Crystal & Symmetry & Theory & Remark & Heat of formation [eV per atom] & experiment \\
\hline
CuPd5P2As2 & Fmm2 & PET-OMAD-S (machine-learned potential) & - & -0.21 & - \\
Sc4Zr2TiO12 & R-3 & optB88-vdW & doubtful: it includes the strain energy of another functional's geometry & -3.69 & - \\
ordered PbS0.75Se0.25 & Pmmm & PBEsol & - & -0.54 & - \\
alpha-cristobalite AlPO4 & - & WC & doubtful: it includes the strain energy of another functional's geometry & -2.69 & AlPO4 (phase not stated): formation enthalpy -1733 kJ/mol (298 K) \\
SnSSe & Cm & PBE+D3(BJ) & - & -0.44 & - \\
Sn3PbS4 & Pm-3m & MACE-MPA-0 (machine-learned potential) & - & -0.44 & - \\
chalcopyrite ZnGeP2 & I-42d & SCAN & doubtful: it includes the strain energy of another functional's geometry & -0.26 & formation enthalpy -96.7 kJ/mol, or -0.251 eV/atom \\
ordered Mg0.75Zn0.25Se & P-43m & PET-MAD-S 1.6 (machine-learned potential) & - & -1.31 & - \\